Simulation summary

When LaCo4Ga (P-6m2) is calculated with r2SCAN meta-GGA, the magnitude of the Ga quadrupole coupling constant is 29.2 MHz and the highest-frequency Ga NQR line is 14.6 MHz.

When MnNi4Sb (C2/m) is calculated with r2SCAN meta-GGA, the magnitude of the Sb quadrupole coupling constant is 60.6 MHz and the highest-frequency Sb NQR line is 16.8 MHz.

We ran r2SCAN meta-GGA on NdAsS (Pnma) and found that its magnitude of the S quadrupole coupling constant is 4.09 MHz and its highest-frequency S NQR line is 2.07 MHz.

We ran r2SCAN+rVV10 on Na2LiI3 (Immm) and found that its magnitude of the Li quadrupole coupling constant is 0.017 MHz and its highest-frequency Li NQR line is 0.009 MHz.

When Ba4CoI2O12 (R-3m) is calculated with r2SCAN meta-GGA, the magnitude of the I quadrupole coupling constant is 20.7 MHz and the highest-frequency I NQR line is 6.17 MHz.

When CdSnBi2 (I-42d) is calculated with r2SCAN+rVV10, the magnitude of the Bi quadrupole coupling constant is 521 MHz and the highest-frequency Bi NQR line is 84.0 MHz.

When Y8GaSe4S3 (R-3m) is calculated with r2SCAN meta-GGA, the magnitude of the S quadrupole coupling constant is 1.92 MHz and the highest-frequency S NQR line is 0.979 MHz.

When LaNiIrSnP (P4/nmm) is calculated with r2SCAN meta-GGA, the magnitude of the Ni quadrupole coupling constant is 9.49 MHz, the highest-frequency Ni NQR line is 4.74 MHz, the EFG V_zz (Sn) is -2.34 ×10²¹ V/m², the asymmetry parameter η of the Sn EFG tensor is 0.00, the EFG V_zz (P) is -3.52 ×10²¹ V/m² and the asymmetry parameter η of the P EFG tensor is 0.00.

We ran r2SCAN meta-GGA on La3Mg3PtIn2 (P-62m) and found that its magnitude of the Mg quadrupole coupling constant is 0.617 MHz, its highest-frequency Mg NQR line is 0.165 MHz, its EFG V_zz (In) is -9.71 ×10²¹ V/m², its asymmetry parameter η of the In EFG tensor is 0.00, its magnitude of the In quadrupole coupling constant is 181 MHz and its highest-frequency In NQR line is 30.2 MHz.

We ran r2SCAN meta-GGA on KSrF3 (Pnma) and found that its magnitude of the Sr quadrupole coupling constant is 17.7 MHz and its highest-frequency Sr NQR line is 2.94 MHz.

When La3AlO (Cmcm) is calculated with r2SCAN+rVV10, the magnitude of the O quadrupole coupling constant is 0.235 MHz and the highest-frequency O NQR line is 0.065 MHz.

We ran r2SCAN+rVV10 on InGaSe3 (C2/m) and found that its magnitude of the Ga quadrupole coupling constant is 34.5 MHz and its highest-frequency Ga NQR line is 18.7 MHz.

We ran r2SCAN meta-GGA on CaLaIr (Pnma) and found that its magnitude of the La quadrupole coupling constant is 31.4 MHz and its highest-frequency La NQR line is 6.16 MHz.

When Mg8RuZn2 (C2/m) is calculated with r2SCAN meta-GGA, the magnitude of the Zn quadrupole coupling constant is 9.16 MHz and the highest-frequency Zn NQR line is 2.64 MHz.

We ran r2SCAN+U on LiMnInCl6 (P42nm) and found that its magnitude of the Mn quadrupole coupling constant is 12.1 MHz, its highest-frequency Mn NQR line is 3.44 MHz, its EFG V_zz (In) is 3.71 ×10²¹ V/m², its asymmetry parameter η of the In EFG tensor is 0.86, its magnitude of the In quadrupole coupling constant is 69.2 MHz and its highest-frequency In NQR line is 10.8 MHz.

We ran r2SCAN meta-GGA on Rb3PO3S (R3c) and found that its magnitude of the S quadrupole coupling constant is 24.8 MHz and its highest-frequency S NQR line is 12.4 MHz.